1. unsupported ZnO(110) film (NaCl structure, Fm-3m, 7 cation layers), bare: one-shot HSE06 on r2SCAN+rVV10 orbitals and geometries (remark: this method missed its lab check; it may have no barrier to the lower form; only metastable; the k-mesh can miss a band edge) ionisation potential from the bulk valence band maximum averaged over the two faces 6.73 eV
2. a parallel bilayer of CdBr2 on InSe in AbbA CaB stacking, sites lettered from the bottom, anions in capitals, strained to a common lattice: rev-vdW-DF2 with spin-orbit coupling (remark: not checked against measurements) VBM energy at 0.26 of the way from Γ to K, with the vacuum level above the slab set to zero -6.043 eV, layer-projected weight of the valence band maximum (VBM) on layer 1 from the bottom 94 %, layer-projected weight of the valence band maximum (VBM) on layer 2 from the bottom 6 %, E_CBM at Γ w.r.t. the vacuum above the top surface -4.651 eV, layer-projected weight of the conduction band minimum (CBM) on layer 1 from the bottom 74 %, layer-projected weight of the conduction band minimum (CBM) on layer 2 from the bottom 26 %
3. Ru(0001) fully covered with fcc-site H, N atom (in C9H24NO3Si, which has no bond to the surface; bonded to 3 H and C; donating an H bond to O) of reacted (3-aminopropyl)triethoxysilane (turned into C9H24NO3Si (with H from the slab, with no bond to the surface)), coverage 0.63 per nm²: PBEsol ΔSCF on r2SCAN+rVV10 geometries (remark: not checked against measurements; other products may be lower; a charge-transfer final state, so the main line may lie higher) core-level N 1s binding-energy shift (relative to N bonded to 2 H and C in gaseous APTES, after adding the adsorbate-free surface's work function) 2.23 eV
4. gas-phase reaction VI2 → VI + I: PBE0-D3(BJ) bond dissociation enthalpy (BDE) at 298 K 312.3 kJ/mol, entropy change of the reaction at 298 K and 1 bar 127 J/(mol K)
5. dissociative attachment process e + ReI₄ → I⁻ + ReI₃ in the gas phase: CCSD(T)//ωB97X-D3(BJ) (remark: not checked against measurements) 0 K thermochemical limit for the reaction -0.88 eV
6. bare Mo(110), reaction Mo(NtBu)2(NMe2)2 → Mo(NtBu)2(NMe2)* + NMe2* (Mo(NtBu)2(NMe2)2 = bis(tert-butylimido)bis(dimethylamido)molybdenum) at a full inhibitor layer of trimethoxy(propyl)silane (bound by Si(nPr)(OMe)3 → SiC5H13O2* + CH2O* + ½ H2; 2.0 per nm²), less one molecule per cell,, 1.54 nm² cell, gas at 10 Pa: transition-state theory on r2SCAN+rVV10 (remark: not checked against measurements; from a constrained structure, not a true saddle; the inhibitors move aside, over an unknown barrier; the top may be a constrained point on the way into the layer; with estimated vibrations) log10 of the prefactor of the reaction from the adsorbed state in s⁻¹ at 250 °C 9.9, log10(k/s⁻¹) from the adsorbed state at 250 °C -8.9
7. aqueous species In(C₂H₄NO₂)(OH)(H₂O)₃⁺, distorted octahedral, singlet, ligand bound by 1 amine N and 1 carboxyl O; ligand, in any protonation state: glycinate: B3LYP-D4/C-PCM with no outer waters maximum harmonic frequency ω_max 3811 cm⁻¹
8. gaseous WCl2Br, name: bromodichlorotungsten: r2SCAN-D4//ωB97X-D3(BJ) (remark: not checked against measurements) VIE 8.15 eV, vertical electron affinity (VEA) 1.38 eV, adiabatic electron affinity (EA_a) 1.81 eV, vertical detachment energy of the anion 2.51 eV
9. neutral Mg atom interacting with a neutral Al atom in vacuum, lowest electronic state found, spin-unrestricted: scalar-relativistic MP2 (remark: unlike r2SCAN's) 2M_S at R = 2 Å 1
10. clean (111) surface of platinum, inhibitor layer of butanethiol (bound by BuSH → C4H9S* + ½ H2), 1.67 nm² cell: RPBE//r2SCAN+rVV10 (remark: r2SCAN+rVV10 missed its lab check on layers' densities and losses) reaction energy per added molecule from 0 to 0.6 per nm² -0.56 eV, reaction energy per added molecule from 0.6 to 1.2 per nm² -0.53 eV, reaction energy per added molecule from 1.2 to 1.8 per nm² -0.36 eV, reaction energy per added molecule from 1.8 to 2.4 per nm² -0.41 eV, reaction energy per added molecule from 2.4 to 3.6 per nm² -0.12 eV, reaction energy per added molecule from 3.6 to 4.2 per nm² 0.30 eV
11. silicon, silicon vacancy (V_Si), net spin 0 μB at charge +2 and 1 μB at charge +1: DD-r2SCAN (remark: may be wrong, to judge by measurements; such values missed their lab check) classical (Franck-Condon) emission energy for radiative electron capture at charge +2 1.04 eV, vertical excitation energy from the VBM to the defect level, initial charge state +2 0.11 eV
12. a-InGaZnO (In:Ga:Zn = 1:3:6), O atom (bonded to 1 In, 1 Ga and 2 Zn; 2.61 Å from the defect) at an O vacancy holding one H (charge +1; as H on metal; the missing O was bonded to 1 In, 2 Ga and 1 Zn; nearest metals Ga at 1.8 Å, Zn at 1.9 Å, In at 2.6 Å, Ga at 2.9 Å and Ga at 3.3 Å): LAK on r2SCAN geometries (remark: such values missed their lab check; a learned potential made the glass; includes a lasting rearrangement of the glass) C_Q (e²qQ/h) of ¹⁷O 4.82 MHz
13. niobium carbide (Fm3̄m, no. 225), mode I cleavage on (211): DFT-r2SCAN (remark: this method missed its lab check; may depend on the slab's thickness; r2SCAN probably overstates the clean faces' magnetism; leaves out plastic flow and lattice trapping) minimum Griffith mode-I fracture toughness over crack-front directions 1.75 MPa m^0.5, mode I critical stress intensity factor from the Griffith criterion, maximized over crack-front directions 1.78 MPa m^0.5
14. W3 cluster on a (101)-oriented α-cristobalite SiO₂ substrate with NH₂ at an areal density of 4.9 nm⁻², lowest form found, unreacted with the surface: r2SCAN+rVV10 (remark: this method missed its lab check; rests on an intact structure that is metastable against reacting with the surface; the surface is metastable, as it has a lower form) E_f/atom, referenced to the bulk metal 4.78 eV, binding energy per atom relative to free atoms (positive = bound) 3.57 eV
15. WO2Cl adsorbed on Si-terminated tetragonal WSi2(112): detailed balance with unit sticking on r2SCAN+rVV10//rev-vdW-DF2 (remark: the same calculation in rev-vdW-DF2 missed its lab check on binding energies) log10 k_des(200 °C) in s⁻¹ -36.0, log10 k_des(300 °C) in s⁻¹ -26.5, log10 k_des(400 °C) in s⁻¹ -19.8
16. a Si vacancy near the interface of Si3N4 on Si(001), 3.8 Å into the Si from interface 1: TASK (remark: one site in one model; the defect moves or rebonds away from this site; includes a wider rearrangement of the stack; the carrier is trapped on other atoms nearby; the same calculation in HSE06 missed its lab check) thermodynamic transition level ε(0/-1) relative to the Si valence band maximum 0.43 eV, thermodynamic transition level ε(-1/-2) relative to the Si valence band maximum 0.76 eV
17. gas-phase dissociative electron attachment e⁻ + Ti(NEt2)2 → Ti(NEt2) + NEt2⁻: B2GP-PLYP-D3(BJ)//ωB97X-D3(BJ) (remark: not checked against measurements; a ground state's spin is unsure; an electronic state is unsure) 0 K thermochemical limit for the reaction 2.98 eV
18. rhombohedral lanthanum aluminate (R3̄c, no. 167), hydrogen at an interstitial site (Hᵢ), in the lowest form on its migration path: DFT-PBEsol (remark: rough, as the host's stress is far from linear; a rival form or path lies close; not checked against measurements) ΔV_rel (q = +1, EF = EV) 4.1 Å^3, defect relaxation volume in charge state +1 at EF = E_CBM 2.9 Å^3
19. Ba-substituted anatase TiO₂ with 1 Ba on the Ti sublattice and 1 vacancy on the O sublattice per 16 f.u., lowest arrangement found, stress-free, space group P1, the ideal anatase cell's axes a ≤ b: PBEsol on r2SCAN+rVV10 geometries (remark: this method missed its lab check; the anatase cell is partly reconstructed) ion-clamped dielectric constant in the a direction 6.54, ε∞ (E ∥ b) 6.23, ε^∞_cc 5.93
20. a-In-Ga-Zn-O (In:Ga:Zn = 4:1:1) containing an H_i defect, 174-atom sample no. 6: DD-PBE0 + transition-state theory with r2SCAN prefactors (remark: a learned potential made the glass; the activation energy is too high, to judge by measurements) activation energy Ea for diffusion of the defect with charge +1 between 100 and 400 °C 1.68 eV, common logarithm of the pre-exponential diffusion constant D₀ in cm² s⁻¹, charge state +1, 100 to 400 °C 0.1
21. clean cubic TaN(100) in a distorted geometry, surface Ta atom (bonded to 5 N, and to O of the adsorbate; 0.1 Å below the adsorbate-free surface's top heavy atom; Ta-N 1.96 to 2.35 Å, Ta-adsorbate O 1.94 Å) beside reacted O3 (split into 3 × O (on Ta)), coverage 0.65 per nm²: r2SCAN ΔSCF on r2SCAN+rVV10 geometries (remark: its lab check passed, but had no case like this; the thin slab distorts; the surface is metastable, as it has a lower form; the slab is probably too thin, so it may be 0.4 eV off; its calibration, in a metal, may not carry over; other products may be lower) Ta 4f7/2 BE (vs. EF, one-point calibration to experiment) 24.55 eV
22. baddeleyite-type hafnium oxide, hydrogen at an interstitial site adjacent to a fluorine atom occupying an oxygen lattice site (Hᵢ–F_O), on the O site with 3 Hf neighbours at a mean 2.08 Å, net spin 1 μB at charge -1 and 0 μB at charge -2, in a metastable form at charge -2: DFT-r2SCAN (remark: one charge is never the lowest (negative U); one charge would lose its carrier to a band; such barriers missed their lab check, and real ones can be far lower) classical e⁻ capture barrier (CCD curve crossing, q_initial = -1) 0.32 eV
23. indium gallium zinc oxide (R3m, no. 160), boron atom occupying a gallium lattice site (B_Ga), with the pure elements as reservoirs: rev-vdW-DF2 with HSE06 band edges (remark: not checked against measurements) E_form (EF at midgap) 0.29 eV, equilibrium charge state for a mid-gap Fermi level 0.00 e
24. one Re atom on free-standing monolayer 1H-WS2 with one S vacancy in the upper face, where it lands from above, in a periodic sheet of 80 atoms: r2SCAN+rVV10 top filled electronic level, measured from the vacuum level on the side where the atom sits -5.48 eV, LUMO energy referenced to vacuum at the atom-bearing face -3.82 eV
25. SnF₄ (001), reaction Sn(NMe2)* + 3 F* → Sn vacancy + SnF3(NMe2)(g) at a top Sn atom (originally bonded to 6 F), 1.65 nm² cell: rev-vdW-DF2//r2SCAN+rVV10 (remark: not checked against measurements) ΔE_des of the etch product 3.61 eV
26. F⁻ + PbOF⁺ ion-pair channel of gas-phase PbOF₂ under electron impact: B2GP-PLYP-D3(BJ)//ωB97X-D3(BJ) (remark: not checked against measurements; a ground state's spin is unsure) 0 K thermochemical limit for the reaction 8.73 eV
27. copper (Fm3̄m, no. 225), kink in the {100}-microfaceted close-packed step (A step) on the (111) surface, unreconstructed, from the vicinal (15 13 23) surface with kinks 11.4 Å apart and terraces 8.3 Å wide: LDA on rescaled PBEsol geometries (remark: the same calculation in r2SCAN+rVV10 missed its lab check; not converged with the slab's thickness or the k-mesh) kink energy 161 meV, average distance between independent, thermally generated kinks as estimated at 25 °C 66 nm, average distance between independent, thermally generated kinks as estimated at 200 °C 6.8 nm, average distance between independent, thermally generated kinks as estimated at 400 °C 2.3 nm
28. reaction of adsorbed RhCl(PF₃)₂ with adsorbed Al(CH₃)₂ to form adsorbed Al(CH₃)₂Cl and Rh(PF₃)₂ on Rh(211): harmonic transition-state theory on RPBE//rev-vdW-DF2 (remark: the barrier may be far too high, as the path may not begin at the reactant's lowest pose; only an estimate, as no saddle converged) log10 of the backward rate constant in site⁻¹ s⁻¹ at 300 °C and unit coverages 0.5
29. (112̄0) facet of α-AlF₃, top Al atom (originally bonded to 5 F) carrying 1 CO, 1.39 nm² cell: r2SCAN+rVV10 Bader atomic charge of Al 2.64 e, total Bader charge on the ligands 0.02 e, distance the Al atom is displaced outwards 0.07 Å, shortest bond length between the Al atom and the surface 1.81 Å, number of remaining Al–surface bonds 4
30. the gas-phase dissociation HfCpCl → HfCl + Cp: r2SCAN-D4//ωB97X-D3(BJ) (remark: not checked against measurements; a ground state's spin is unsure) bond cleavage energy at 0 K 4.72 eV
31. Ir(hfac)(CO)2 adsorbed on Ir(211), hfac: hexafluoroacetylacetonate: rev-vdW-DF2 (remark: this method missed its lab check on binding energies; some starts fell apart, so it may be short-lived) harmonic Gibbs free energy of adsorption at 10 Pa and 200 °C -2.83 eV, harmonic Gibbs free energy of adsorption at 10 Pa and 300 °C -2.53 eV, harmonic Gibbs free energy of adsorption at 10 Pa and 400 °C -2.24 eV
32. Cl substituting for Co at the coincidence interface between O-terminated α-quartz SiO₂(0001) and B20 CoSi(001), substituting on the most open Co site, one solute atom per 1.54 nm², matched at 8:7 surface cells, rotated by 0°, SiO2 strained by 2.9% and 1.8%: DFT-r2SCAN (remark: not checked against measurements; an idealized interface, with no sites tried inside the SiO2; the partner has distorted; the host has moments that may be an artifact; the interface was relaxed in a higher electronic state; the solute relaxes over 1 Å off that site) energy of the segregated solute minus that of the solute on a substitutional site in bulk CoSi -7.27 eV